Relaxed structures from a DFT study of Ag on Zr's site at the prismatic ⟨a⟩ edge dislocation in Zr (P63/mmc)

They can include metastable forms and reference structures, such as a clean host or a free molecule. Learned potentials proposed many of the starting structures, and made any amorphous part.

The defect in the dipole's cell (AgZr647), relaxed in PBEsol with the first 424 atoms held:
648
Lattice="42.8226 0 0 1.4974 33.2304 0 0 0 10.2462" pbc="T T T"
Zr 32.232 1.549 0.002
Zr 25.672 1.623 0.001
Zr 28.947 1.563 0.002
Zr 35.514 1.585 0.002
Zr 22.397 1.718 0.001
Zr 38.797 1.658 0.001
Zr 19.105 1.843 0.001
Zr 27.325 4.314 0.002
Zr 30.59 4.271 0.002
Zr 33.858 4.281 0.002
Zr 37.131 4.336 0.002
Zr 24.057 4.397 0.002
Zr 40.414 4.427 0.001
Zr 20.778 4.509 0.001
Zr 17.471 4.646 0.001
Zr 28.981 7.032 0.002
Zr 32.212 7.011 0.002
Zr 35.45 7.041 0.002
Zr 25.745 7.098 0.002
Zr 38.702 7.116 0.001
Zr 22.488 7.199 0.002
Zr 41.988 7.227 0.001
Zr 19.185 7.325 0.002
Zr 2.51 7.369 0
Zr 5.886 7.537 -0.001
Zr 15.815 7.493 0.002
Zr 9.193 7.571 0
Zr 12.492 7.559 0
Zr 27.467 9.833 0.002
Zr 30.615 9.784 0.002
Zr 33.768 9.786 0.002
Zr 36.917 9.84 0.002
Zr 24.33 9.92 0.002
Zr 40.05 9.937 0.001
Zr 21.213 10.041 0.002
Zr 43.151 10.082 0
Zr 18.153 10.219 0.001
Zr 3.355 10.304 0
Zr 6.324 10.525 0
Zr 15.158 10.459 0
Zr 9.267 10.57 -0.001
Zr 12.204 10.558 0.001
Zr 29.077 12.608 0.002
Zr 32.178 12.577 0.002
Zr 35.278 12.61 0.002
Zr 25.98 12.685 0.002
Zr 38.373 12.695 0.002
Zr 22.896 12.801 0.002
Zr 41.447 12.831 0.001
Zr 1.659 13.036 0
Zr 19.847 12.976 0.001
Zr 4.687 13.236 0
Zr 16.818 13.181 0.001
Zr 7.727 13.33 0
Zr 10.751 13.344 0
Zr 13.777 13.309 0.001
Zr 30.638 15.406 0.002
Zr 33.693 15.406 0.002
Zr 27.572 15.465 0.002
Zr 36.757 15.468 0.002
Zr 24.507 15.57 0.001
Zr 39.818 15.588 0.002
Zr 21.46 15.733 0.001
Zr 42.86 15.772 0.001
Zr 18.414 15.911 0.001
Zr 3.085 15.954 0
Zr 15.351 16.044 0
Zr 32.156 18.249 0.002
Zr 26.093 18.335 0.001
Zr 29.136 18.255 0.001
Zr 35.175 18.259 0.002
Zr 38.214 18.342 0.002
Zr 23.054 18.491 0.001
Zr 41.251 18.511 0.001
Zr 19.999 18.65 0.001
Zr 27.659 21.09 0.001
Zr 30.646 21.107 0.002
Zr 33.649 21.113 0.002
Zr 36.638 21.099 0.002
Zr 24.653 21.218 0.001
Zr 39.639 21.227 0.002
Zr 21.606 21.376 0
Zr 26.25 23.966 0.001
Zr 29.192 23.987 0.002
Zr 32.144 23.988 0.002
Zr 35.098 23.994 0.003
Zr 38.037 23.979 0.003
Zr 23.232 24.093 0
Zr 25.383 26.79 0
Zr 28.746 26.793 0
Zr 32.094 26.797 0.001
Zr 35.438 26.797 0.002
Zr 38.808 26.79 0.002
Zr 22.065 26.892 0
Zr 27.112 29.431 0.001
Zr 30.425 29.421 0.002
Zr 33.754 29.421 0.002
Zr 37.078 29.42 0.001
Zr 23.828 29.511 0.001
Zr 28.782 32.109 0.001
Zr 32.086 32.084 0.002
Zr 35.396 32.091 0.002
Zr 38.689 32.14 0.002
Zr 25.501 32.178 0.001
Zr 22.217 32.285 0.001
Zr 27.29 0.741 2.563
Zr 30.582 0.717 2.563
Zr 33.878 0.727 2.563
Zr 24.01 0.812 2.562
Zr 37.167 0.782 2.563
Zr 20.722 0.927 2.562
Zr 28.945 3.427 2.563
Zr 32.221 3.416 2.563
Zr 35.497 3.45 2.563
Zr 25.674 3.481 2.563
Zr 38.778 3.525 2.563
Zr 22.4 3.577 2.563
Zr 42.074 3.641 2.563
Zr 19.111 3.702 2.562
Zr 15.829 3.793 2.562
Zr 30.59 6.118 2.563
Zr 33.822 6.127 2.563
Zr 24.126 6.227 2.563
Zr 27.36 6.154 2.563
Zr 37.06 6.177 2.563
Zr 20.871 6.325 2.563
Zr 40.314 6.259 2.563
Zr 0.78 6.364 2.562
Zr 4.149 6.444 2.561
Zr 10.855 6.436 2.562
Zr 14.204 6.439 2.563
Zr 17.565 6.43 2.563
Zr 32.183 8.837 2.564
Zr 25.886 8.916 2.563
Zr 29.029 8.854 2.564
Zr 35.339 8.866 2.564
Zr 38.481 8.937 2.563
Zr 22.765 9.011 2.563
Zr 41.598 9.038 2.562
Zr 19.672 9.122 2.563
Zr 1.852 9.156 2.561
Zr 7.788 9.242 2.561
Zr 10.742 9.245 2.56
Zr 13.693 9.245 2.559
Zr 4.849 9.253 2.56
Zr 16.643 9.253 2.563
Zr 27.494 11.63 2.563
Zr 30.61 11.58 2.564
Zr 33.733 11.583 2.563
Zr 36.851 11.641 2.563
Zr 24.39 11.719 2.563
Zr 39.957 11.738 2.563
Zr 21.299 11.835 2.563
Zr 43.042 11.869 2.562
Zr 3.256 12.031 2.561
Zr 18.245 11.991 2.562
Zr 6.252 12.135 2.561
Zr 9.245 12.12 2.561
Zr 12.247 12.128 2.562
Zr 15.234 12.129 2.562
Zr 32.161 14.324 2.564
Zr 25.983 14.445 2.563
Zr 29.068 14.361 2.563
Zr 35.254 14.362 2.564
Zr 38.341 14.453 2.564
Zr 22.905 14.56 2.562
Zr 41.419 14.58 2.563
Zr 19.847 14.716 2.562
Zr 1.649 14.751 2.562
Zr 4.686 14.91 2.562
Zr 16.806 14.877 2.562
Zr 13.764 14.97 2.562
Zr 30.622 17.101 2.563
Zr 33.682 17.101 2.564
Zr 27.554 17.172 2.563
Zr 36.75 17.173 2.564
Zr 24.488 17.296 2.563
Zr 39.817 17.304 2.563
Zr 21.44 17.472 2.562
Zr 42.862 17.494 2.562
Zr 18.396 17.64 2.562
Zr 29.122 19.912 2.563
Zr 32.146 19.887 2.563
Zr 35.17 19.91 2.563
Zr 26.08 20.024 2.562
Zr 38.212 20.021 2.564
Zr 23.052 20.226 2.562
Zr 41.238 20.234 2.563
Zr 20.008 20.408 2.561
Zr 27.732 22.744 2.562
Zr 30.681 22.669 2.563
Zr 33.617 22.665 2.564
Zr 36.563 22.726 2.563
Zr 24.744 22.982 2.562
Zr 39.538 22.972 2.564
Zr 21.695 23.168 2.561
Zr 27.134 25.717 2.561
Zr 30.45 25.669 2.563
Zr 33.748 25.666 2.564
Zr 37.06 25.709 2.564
Zr 23.76 25.888 2.561
Zr 28.781 28.512 2.563
Zr 32.09 28.497 2.563
Zr 35.4 28.51 2.563
Zr 25.473 28.568 2.562
Zr 38.716 28.563 2.563
Zr 22.161 28.705 2.562
Zr 30.427 31.237 2.563
Zr 33.737 31.235 2.563
Zr 27.125 31.271 2.563
Zr 37.046 31.26 2.563
Zr 23.836 31.37 2.562
Zr 32.232 1.549 5.125
Zr 25.672 1.623 5.125
Zr 28.947 1.563 5.125
Zr 35.515 1.585 5.125
Zr 22.397 1.718 5.124
Zr 38.797 1.658 5.125
Zr 19.105 1.843 5.124
Zr 27.325 4.314 5.125
Zr 30.59 4.271 5.125
Zr 33.857 4.28 5.125
Zr 37.131 4.336 5.125
Zr 24.057 4.397 5.125
Zr 40.414 4.427 5.124
Zr 20.778 4.509 5.124
Zr 17.471 4.646 5.124
Zr 28.981 7.032 5.125
Zr 32.212 7.011 5.125
Zr 35.45 7.041 5.125
Zr 25.745 7.098 5.125
Zr 38.702 7.116 5.125
Zr 22.489 7.199 5.125
Zr 41.988 7.227 5.124
Zr 19.185 7.325 5.125
Zr 2.51 7.369 5.123
Zr 5.886 7.537 5.122
Zr 15.815 7.493 5.125
Zr 9.193 7.571 5.123
Zr 12.492 7.559 5.123
Zr 27.467 9.833 5.125
Zr 30.615 9.784 5.125
Zr 33.768 9.786 5.125
Zr 36.917 9.84 5.125
Zr 24.33 9.92 5.125
Zr 40.05 9.937 5.124
Zr 21.213 10.041 5.125
Zr 43.151 10.082 5.123
Zr 18.153 10.219 5.124
Zr 3.355 10.304 5.123
Zr 6.324 10.525 5.123
Zr 15.158 10.459 5.123
Zr 9.267 10.57 5.123
Zr 12.204 10.558 5.124
Zr 29.077 12.608 5.125
Zr 32.178 12.577 5.125
Zr 35.278 12.609 5.125
Zr 25.98 12.685 5.125
Zr 38.373 12.694 5.125
Zr 22.896 12.801 5.125
Zr 41.447 12.831 5.124
Zr 1.659 13.036 5.123
Zr 19.847 12.975 5.125
Zr 4.687 13.236 5.123
Zr 16.818 13.181 5.124
Zr 7.727 13.33 5.123
Zr 10.75 13.344 5.123
Zr 13.776 13.309 5.124
Zr 30.638 15.406 5.125
Zr 33.693 15.406 5.125
Zr 27.572 15.465 5.125
Zr 36.757 15.468 5.125
Zr 24.507 15.57 5.124
Zr 39.818 15.588 5.125
Zr 21.46 15.733 5.124
Zr 42.86 15.772 5.124
Zr 18.414 15.911 5.124
Zr 3.085 15.954 5.123
Zr 15.351 16.044 5.124
Zr 32.156 18.248 5.125
Zr 26.093 18.335 5.124
Zr 29.136 18.255 5.125
Zr 35.175 18.259 5.125
Zr 38.214 18.342 5.125
Zr 23.054 18.491 5.124
Zr 41.251 18.511 5.124
Zr 19.999 18.65 5.124
Zr 27.658 21.09 5.124
Zr 30.646 21.107 5.125
Zr 33.649 21.112 5.125
Zr 36.638 21.099 5.125
Zr 24.653 21.218 5.124
Zr 39.639 21.227 5.125
Zr 21.606 21.376 5.123
Zr 26.25 23.966 5.124
Zr 29.192 23.987 5.125
Zr 32.144 23.988 5.126
Zr 35.098 23.993 5.126
Zr 38.036 23.979 5.126
Zr 23.232 24.093 5.123
Zr 25.383 26.79 5.123
Zr 28.746 26.793 5.123
Zr 32.094 26.797 5.125
Zr 35.438 26.797 5.125
Zr 38.808 26.79 5.125
Zr 22.065 26.892 5.123
Zr 27.111 29.431 5.124
Zr 30.425 29.421 5.125
Zr 33.754 29.421 5.125
Zr 37.078 29.42 5.124
Zr 23.828 29.511 5.124
Zr 28.782 32.109 5.125
Zr 32.086 32.084 5.125
Zr 35.396 32.091 5.125
Zr 38.689 32.14 5.125
Zr 25.501 32.178 5.124
Zr 22.217 32.285 5.124
Zr 27.29 0.741 7.686
Zr 30.582 0.717 7.686
Zr 33.878 0.727 7.686
Zr 24.01 0.812 7.685
Zr 37.167 0.782 7.686
Zr 20.722 0.927 7.685
Zr 28.945 3.427 7.686
Zr 32.221 3.416 7.686
Zr 35.497 3.45 7.686
Zr 25.674 3.481 7.686
Zr 38.778 3.526 7.686
Zr 22.4 3.577 7.686
Zr 42.074 3.641 7.686
Zr 19.111 3.702 7.685
Zr 15.829 3.793 7.685
Zr 30.59 6.118 7.686
Zr 33.822 6.127 7.686
Zr 24.126 6.227 7.686
Zr 27.36 6.154 7.686
Zr 37.06 6.177 7.686
Zr 20.871 6.325 7.686
Zr 40.314 6.259 7.686
Zr 0.78 6.364 7.685
Zr 4.149 6.444 7.684
Zr 10.855 6.436 7.685
Zr 14.203 6.439 7.686
Zr 17.565 6.43 7.686
Zr 32.183 8.837 7.687
Zr 25.886 8.916 7.686
Zr 29.029 8.854 7.687
Zr 35.339 8.866 7.687
Zr 38.481 8.937 7.686
Zr 22.765 9.011 7.686
Zr 41.598 9.038 7.685
Zr 19.672 9.122 7.686
Zr 1.852 9.156 7.684
Zr 7.788 9.242 7.684
Zr 10.742 9.245 7.683
Zr 13.693 9.245 7.682
Zr 4.849 9.253 7.683
Zr 16.643 9.253 7.686
Zr 27.495 11.63 7.686
Zr 30.61 11.58 7.687
Zr 33.733 11.583 7.687
Zr 36.851 11.641 7.686
Zr 24.39 11.719 7.686
Zr 39.957 11.738 7.686
Zr 21.299 11.835 7.686
Zr 43.042 11.869 7.685
Zr 3.256 12.031 7.684
Zr 18.245 11.991 7.685
Zr 6.252 12.135 7.684
Zr 9.245 12.12 7.684
Zr 12.247 12.129 7.685
Zr 15.234 12.129 7.685
Zr 32.161 14.324 7.687
Zr 25.983 14.445 7.686
Zr 29.068 14.36 7.687
Zr 35.254 14.362 7.687
Zr 38.341 14.453 7.687
Zr 22.905 14.56 7.686
Zr 41.419 14.58 7.686
Zr 19.847 14.716 7.685
Zr 1.649 14.751 7.685
Zr 4.686 14.91 7.685
Zr 16.806 14.877 7.685
Zr 13.764 14.969 7.685
Zr 30.622 17.101 7.686
Zr 33.682 17.101 7.687
Zr 27.554 17.172 7.686
Zr 36.75 17.173 7.687
Zr 24.488 17.296 7.686
Zr 39.817 17.304 7.686
Zr 21.44 17.472 7.685
Zr 42.862 17.494 7.685
Zr 18.396 17.64 7.685
Zr 29.122 19.912 7.686
Zr 32.146 19.887 7.686
Zr 35.17 19.909 7.687
Zr 26.08 20.024 7.685
Zr 38.212 20.021 7.687
Zr 23.052 20.226 7.685
Zr 41.238 20.234 7.686
Zr 20.008 20.408 7.684
Zr 27.732 22.744 7.686
Zr 30.681 22.669 7.686
Zr 33.617 22.665 7.686
Zr 36.563 22.726 7.686
Zr 24.745 22.982 7.685
Zr 39.538 22.973 7.687
Zr 21.695 23.168 7.684
Zr 27.134 25.717 7.684
Zr 30.45 25.669 7.686
Zr 33.748 25.666 7.687
Zr 37.06 25.709 7.687
Zr 23.76 25.888 7.684
Zr 28.781 28.512 7.686
Zr 32.09 28.497 7.686
Zr 35.4 28.51 7.686
Zr 25.473 28.568 7.685
Zr 38.716 28.563 7.686
Zr 22.161 28.705 7.685
Zr 30.427 31.237 7.686
Zr 33.737 31.235 7.686
Zr 27.125 31.271 7.686
Zr 37.046 31.26 7.686
Zr 23.836 31.37 7.685
Zr 42.099 1.768 0.001
Zr 2.603 1.895 0.001
Zr 5.906 1.977 0.001
Zr 9.2 1.997 0
Zr 12.506 1.982 0
Zr 15.813 1.95 0.001
Zr 0.898 4.547 0.001
Zr 4.234 4.68 0
Zr 7.544 4.729 0
Zr 10.85 4.733 0
Zr 14.158 4.71 0.001
Zr 6.153 16.075 0.001
Zr 9.221 16.131 0
Zr 12.283 16.123 0
Zr 1.487 18.681 0
Zr 4.57 18.805 0
Zr 16.922 18.774 0.001
Zr 7.654 18.874 0
Zr 10.747 18.9 0
Zr 13.835 18.869 0
Zr 42.684 21.389 0.002
Zr 2.954 21.518 0.001
Zr 18.52 21.497 0
Zr 6.07 21.619 0.001
Zr 9.18 21.645 0.001
Zr 15.416 21.594 0
Zr 12.294 21.661 0
Zr 41.049 24.099 0.002
Zr 1.316 24.211 0.002
Zr 20.144 24.205 0
Zr 4.437 24.311 0.001
Zr 17.025 24.301 0
Zr 7.58 24.4 0.001
Zr 10.734 24.421 0
Zr 13.886 24.372 0
Zr 42.173 26.887 0.002
Zr 2.641 26.989 0.001
Zr 18.798 26.992 0
Zr 5.905 27.05 0.001
Zr 9.112 27.108 0.001
Zr 12.313 27.094 0.001
Zr 15.555 27.069 0
Zr 40.377 29.476 0.001
Zr 20.539 29.637 0.001
Zr 43.689 29.615 0.001
Zr 4.162 29.724 0.001
Zr 17.267 29.74 0.001
Zr 7.481 29.774 0
Zr 10.682 29.799 0.001
Zr 13.995 29.802 0.001
Zr 41.981 32.234 0.002
Zr 2.477 32.368 0.001
Zr 5.787 32.445 0.001
Zr 18.932 32.407 0.001
Zr 9.065 32.51 0.001
Zr 12.346 32.494 0.001
Zr 15.651 32.485 0.001
Zr 9.151 23.429 2.55
Zr 5.803 28.913 2.545
Zr 12.356 28.962 2.545
Zr 40.464 0.886 2.563
Zr 0.959 1.02 2.563
Zr 17.438 1.041 2.562
Zr 4.261 1.091 2.56
Zr 7.548 1.125 2.568
Zr 10.848 1.132 2.56
Zr 14.158 1.117 2.562
Zr 2.57 3.766 2.562
Zr 5.871 3.805 2.563
Zr 9.19 3.802 2.563
Zr 12.514 3.805 2.562
Zr 7.513 6.433 2.563
Zr 7.721 14.976 2.563
Zr 10.741 14.983 2.562
Zr 3.085 17.673 2.562
Zr 6.145 17.776 2.562
Zr 9.209 17.821 2.561
Zr 12.267 17.818 2.562
Zr 15.332 17.759 2.562
Zr 1.462 20.437 2.565
Zr 16.924 20.539 2.563
Zr 4.54 20.567 2.561
Zr 7.63 20.613 2.557
Zr 10.734 20.636 2.557
Zr 13.828 20.626 2.561
Zr 42.582 23.185 2.564
Zr 2.875 23.325 2.565
Zr 18.58 23.298 2.562
Zr 6.015 23.417 2.571
Zr 15.439 23.397 2.564
Zr 12.289 23.455 2.57
Zr 40.45 25.893 2.563
Zr 20.446 26.015 2.561
Zr 43.789 26.025 2.56
Zr 4.253 26.142 2.567
Zr 17.179 26.119 2.559
Zr 7.512 26.21 2.583
Zr 10.691 26.231 2.585
Zr 13.934 26.202 2.568
Zr 42.05 28.704 2.563
Zr 2.513 28.827 2.557
Zr 18.883 28.819 2.562
Zr 9.08 28.921 2.586
Zr 15.627 28.91 2.557
Zr 40.349 31.346 2.563
Zr 20.543 31.496 2.562
Zr 43.664 31.489 2.561
Zr 4.133 31.595 2.559
Zr 7.432 31.633 2.567
Zr 17.271 31.599 2.561
Zr 10.702 31.659 2.567
Zr 14.003 31.668 2.559
Zr 42.099 1.768 5.124
Zr 2.604 1.893 5.124
Zr 15.812 1.949 5.124
Zr 5.901 1.961 5.124
Zr 9.203 1.979 5.124
Zr 12.504 1.98 5.123
Zr 0.898 4.546 5.124
Zr 4.233 4.677 5.123
Zr 7.544 4.72 5.123
Zr 10.85 4.73 5.123
Zr 14.157 4.709 5.124
Zr 6.152 16.08 5.124
Zr 9.221 16.136 5.123
Zr 12.283 16.128 5.123
Zr 1.489 18.683 5.123
Zr 4.571 18.811 5.123
Zr 16.92 18.776 5.124
Zr 7.657 18.883 5.123
Zr 10.744 18.909 5.123
Zr 13.833 18.874 5.123
Zr 42.689 21.394 5.125
Zr 2.967 21.53 5.124
Zr 18.515 21.501 5.123
Zr 6.082 21.619 5.124
Zr 15.403 21.604 5.123
Zr 9.181 21.657 5.124
Zr 12.281 21.659 5.123
Zr 41.05 24.1 5.125
Zr 1.324 24.22 5.125
Zr 20.142 24.206 5.123
Zr 4.46 24.334 5.124
Zr 17.016 24.309 5.123
Zr 7.634 24.397 5.124
Zr 10.679 24.415 5.124
Zr 13.86 24.39 5.124
Zr 42.173 26.886 5.125
Zr 2.626 26.998 5.124
Zr 18.798 26.991 5.123
Zr 5.904 27.108 5.123
Ag 9.103 27.124 5.123
Zr 12.302 27.15 5.124
Zr 15.566 27.077 5.123
Zr 40.38 29.476 5.125
Zr 20.536 29.637 5.124
Zr 43.69 29.618 5.124
Zr 4.159 29.716 5.124
Zr 7.413 29.741 5.124
Zr 17.264 29.742 5.124
Zr 10.746 29.765 5.124
Zr 13.996 29.792 5.124
Zr 41.983 32.235 5.125
Zr 2.477 32.364 5.124
Zr 5.776 32.441 5.124
Zr 18.93 32.407 5.124
Zr 9.063 32.463 5.124
Zr 12.356 32.491 5.124
Zr 15.649 32.48 5.124
Zr 40.464 0.887 7.686
Zr 0.96 1.02 7.685
Zr 17.438 1.041 7.685
Zr 4.261 1.091 7.687
Zr 7.548 1.125 7.679
Zr 10.848 1.132 7.687
Zr 14.158 1.117 7.685
Zr 2.57 3.766 7.686
Zr 5.871 3.805 7.684
Zr 9.19 3.802 7.683
Zr 12.514 3.805 7.685
Zr 7.513 6.433 7.682
Zr 7.721 14.976 7.684
Zr 10.741 14.983 7.684
Zr 3.085 17.673 7.684
Zr 6.145 17.775 7.685
Zr 9.209 17.821 7.685
Zr 12.267 17.818 7.685
Zr 15.332 17.759 7.685
Zr 1.462 20.437 7.684
Zr 16.924 20.539 7.683
Zr 4.54 20.567 7.686
Zr 7.63 20.613 7.69
Zr 10.735 20.636 7.691
Zr 13.828 20.626 7.686
Zr 42.582 23.185 7.686
Zr 2.875 23.325 7.683
Zr 18.58 23.298 7.683
Zr 6.015 23.417 7.678
Zr 9.151 23.429 7.698
Zr 15.439 23.396 7.682
Zr 12.289 23.455 7.677
Zr 40.45 25.893 7.687
Zr 20.446 26.015 7.684
Zr 43.789 26.025 7.689
Zr 4.253 26.142 7.681
Zr 17.18 26.119 7.687
Zr 7.512 26.21 7.665
Zr 10.692 26.231 7.661
Zr 13.934 26.202 7.679
Zr 42.05 28.705 7.686
Zr 2.513 28.827 7.691
Zr 18.883 28.819 7.685
Zr 5.802 28.913 7.702
Zr 9.081 28.92 7.661
Zr 15.627 28.91 7.69
Zr 12.356 28.962 7.702
Zr 40.349 31.347 7.686
Zr 20.543 31.496 7.685
Zr 43.664 31.489 7.687
Zr 4.133 31.594 7.689
Zr 7.432 31.633 7.68
Zr 17.271 31.599 7.686
Zr 10.702 31.659 7.68
Zr 14.003 31.668 7.689

The host alone in the perfect supercell (Zr256), relaxed in PBEsol:
256
Lattice="25.4644 0 0 12.7322 22.0528 0 0 0 10.2462" pbc="T T T"
Zr 3.183 1.838 0
Zr 6.366 1.838 0
Zr 9.549 1.838 0
Zr 12.732 1.838 0
Zr 15.915 1.838 0
Zr 19.098 1.838 0
Zr 22.281 1.838 0
Zr 25.464 1.838 0
Zr 4.775 4.594 0
Zr 7.958 4.594 0
Zr 11.141 4.594 0
Zr 14.324 4.594 0
Zr 17.507 4.594 0
Zr 20.69 4.594 0
Zr 23.873 4.594 0
Zr 27.056 4.594 0
Zr 6.366 7.351 0
Zr 9.549 7.351 0
Zr 12.732 7.351 0
Zr 15.915 7.351 0
Zr 19.098 7.351 0
Zr 22.281 7.351 0
Zr 25.464 7.351 0
Zr 28.648 7.351 0
Zr 7.958 10.107 0
Zr 11.141 10.107 0
Zr 14.324 10.107 0
Zr 17.507 10.107 0
Zr 20.69 10.107 0
Zr 23.873 10.107 0
Zr 27.056 10.107 0
Zr 30.239 10.107 0
Zr 9.549 12.864 0
Zr 12.732 12.864 0
Zr 15.915 12.864 0
Zr 19.098 12.864 0
Zr 22.281 12.864 0
Zr 25.464 12.864 0
Zr 28.648 12.864 0
Zr 31.831 12.864 0
Zr 11.141 15.621 0
Zr 14.324 15.621 0
Zr 17.507 15.621 0
Zr 20.69 15.621 0
Zr 23.873 15.621 0
Zr 27.056 15.621 0
Zr 30.239 15.621 0
Zr 33.422 15.621 0
Zr 12.732 18.377 0
Zr 15.915 18.377 0
Zr 19.098 18.377 0
Zr 22.281 18.377 0
Zr 25.464 18.377 0
Zr 28.648 18.377 0
Zr 31.831 18.377 0
Zr 35.014 18.377 0
Zr 14.324 21.134 0
Zr 17.507 21.134 0
Zr 20.69 21.134 0
Zr 23.873 21.134 0
Zr 27.056 21.134 0
Zr 30.239 21.134 0
Zr 33.422 21.134 0
Zr 36.605 21.134 0
Zr 1.591 0.919 2.562
Zr 4.775 0.919 2.562
Zr 7.958 0.919 2.562
Zr 11.141 0.919 2.562
Zr 14.324 0.919 2.562
Zr 17.507 0.919 2.562
Zr 20.69 0.919 2.562
Zr 23.873 0.919 2.562
Zr 3.183 3.675 2.562
Zr 6.366 3.675 2.562
Zr 9.549 3.675 2.562
Zr 12.732 3.675 2.562
Zr 15.915 3.675 2.562
Zr 19.098 3.675 2.562
Zr 22.281 3.675 2.562
Zr 25.464 3.675 2.562
Zr 4.775 6.432 2.562
Zr 7.958 6.432 2.562
Zr 11.141 6.432 2.562
Zr 14.324 6.432 2.562
Zr 17.507 6.432 2.562
Zr 20.69 6.432 2.562
Zr 23.873 6.432 2.562
Zr 27.056 6.432 2.562
Zr 6.366 9.189 2.562
Zr 9.549 9.189 2.562
Zr 12.732 9.189 2.562
Zr 15.915 9.189 2.562
Zr 19.098 9.189 2.562
Zr 22.281 9.189 2.562
Zr 25.464 9.189 2.562
Zr 28.648 9.189 2.562
Zr 7.958 11.945 2.562
Zr 11.141 11.945 2.562
Zr 14.324 11.945 2.562
Zr 17.507 11.945 2.562
Zr 20.69 11.945 2.562
Zr 23.873 11.945 2.562
Zr 27.056 11.945 2.562
Zr 30.239 11.945 2.562
Zr 9.549 14.702 2.562
Zr 12.732 14.702 2.562
Zr 15.915 14.702 2.562
Zr 19.098 14.702 2.562
Zr 22.281 14.702 2.562
Zr 25.464 14.702 2.562
Zr 28.648 14.702 2.562
Zr 31.831 14.702 2.562
Zr 11.141 17.459 2.562
Zr 14.324 17.459 2.562
Zr 17.507 17.459 2.562
Zr 20.69 17.459 2.562
Zr 23.873 17.459 2.562
Zr 27.056 17.459 2.562
Zr 30.239 17.459 2.562
Zr 33.422 17.459 2.562
Zr 12.732 20.215 2.562
Zr 15.915 20.215 2.562
Zr 19.098 20.215 2.562
Zr 22.281 20.215 2.562
Zr 25.464 20.215 2.562
Zr 28.648 20.215 2.562
Zr 31.831 20.215 2.562
Zr 35.014 20.215 2.562
Zr 3.183 1.838 5.123
Zr 6.366 1.838 5.123
Zr 9.549 1.838 5.123
Zr 12.732 1.838 5.123
Zr 15.915 1.838 5.123
Zr 19.098 1.838 5.123
Zr 22.281 1.838 5.123
Zr 25.464 1.838 5.123
Zr 4.775 4.594 5.123
Zr 7.958 4.594 5.123
Zr 11.141 4.594 5.123
Zr 14.324 4.594 5.123
Zr 17.507 4.594 5.123
Zr 20.69 4.594 5.123
Zr 23.873 4.594 5.123
Zr 27.056 4.594 5.123
Zr 6.366 7.351 5.123
Zr 9.549 7.351 5.123
Zr 12.732 7.351 5.123
Zr 15.915 7.351 5.123
Zr 19.098 7.351 5.123
Zr 22.281 7.351 5.123
Zr 25.464 7.351 5.123
Zr 28.648 7.351 5.123
Zr 7.958 10.107 5.123
Zr 11.141 10.107 5.123
Zr 14.324 10.107 5.123
Zr 17.507 10.107 5.123
Zr 20.69 10.107 5.123
Zr 23.873 10.107 5.123
Zr 27.056 10.107 5.123
Zr 30.239 10.107 5.123
Zr 9.549 12.864 5.123
Zr 12.732 12.864 5.123
Zr 15.915 12.864 5.123
Zr 19.098 12.864 5.123
Zr 22.281 12.864 5.123
Zr 25.464 12.864 5.123
Zr 28.648 12.864 5.123
Zr 31.831 12.864 5.123
Zr 11.141 15.621 5.123
Zr 14.324 15.621 5.123
Zr 17.507 15.621 5.123
Zr 20.69 15.621 5.123
Zr 23.873 15.621 5.123
Zr 27.056 15.621 5.123
Zr 30.239 15.621 5.123
Zr 33.422 15.621 5.123
Zr 12.732 18.377 5.123
Zr 15.915 18.377 5.123
Zr 19.098 18.377 5.123
Zr 22.281 18.377 5.123
Zr 25.464 18.377 5.123
Zr 28.648 18.377 5.123
Zr 31.831 18.377 5.123
Zr 35.014 18.377 5.123
Zr 14.324 21.134 5.123
Zr 17.507 21.134 5.123
Zr 20.69 21.134 5.123
Zr 23.873 21.134 5.123
Zr 27.056 21.134 5.123
Zr 30.239 21.134 5.123
Zr 33.422 21.134 5.123
Zr 36.605 21.134 5.123
Zr 1.591 0.919 7.685
Zr 4.775 0.919 7.685
Zr 7.958 0.919 7.685
Zr 11.141 0.919 7.685
Zr 14.324 0.919 7.685
Zr 17.507 0.919 7.685
Zr 20.69 0.919 7.685
Zr 23.873 0.919 7.685
Zr 3.183 3.675 7.685
Zr 6.366 3.675 7.685
Zr 9.549 3.675 7.685
Zr 12.732 3.675 7.685
Zr 15.915 3.675 7.685
Zr 19.098 3.675 7.685
Zr 22.281 3.675 7.685
Zr 25.464 3.675 7.685
Zr 4.775 6.432 7.685
Zr 7.958 6.432 7.685
Zr 11.141 6.432 7.685
Zr 14.324 6.432 7.685
Zr 17.507 6.432 7.685
Zr 20.69 6.432 7.685
Zr 23.873 6.432 7.685
Zr 27.056 6.432 7.685
Zr 6.366 9.189 7.685
Zr 9.549 9.189 7.685
Zr 12.732 9.189 7.685
Zr 15.915 9.189 7.685
Zr 19.098 9.189 7.685
Zr 22.281 9.189 7.685
Zr 25.464 9.189 7.685
Zr 28.648 9.189 7.685
Zr 7.958 11.945 7.685
Zr 11.141 11.945 7.685
Zr 14.324 11.945 7.685
Zr 17.507 11.945 7.685
Zr 20.69 11.945 7.685
Zr 23.873 11.945 7.685
Zr 27.056 11.945 7.685
Zr 30.239 11.945 7.685
Zr 9.549 14.702 7.685
Zr 12.732 14.702 7.685
Zr 15.915 14.702 7.685
Zr 19.098 14.702 7.685
Zr 22.281 14.702 7.685
Zr 25.464 14.702 7.685
Zr 28.648 14.702 7.685
Zr 31.831 14.702 7.685
Zr 11.141 17.459 7.685
Zr 14.324 17.459 7.685
Zr 17.507 17.459 7.685
Zr 20.69 17.459 7.685
Zr 23.873 17.459 7.685
Zr 27.056 17.459 7.685
Zr 30.239 17.459 7.685
Zr 33.422 17.459 7.685
Zr 12.732 20.215 7.685
Zr 15.915 20.215 7.685
Zr 19.098 20.215 7.685
Zr 22.281 20.215 7.685
Zr 25.464 20.215 7.685
Zr 28.648 20.215 7.685
Zr 31.831 20.215 7.685
Zr 35.014 20.215 7.685
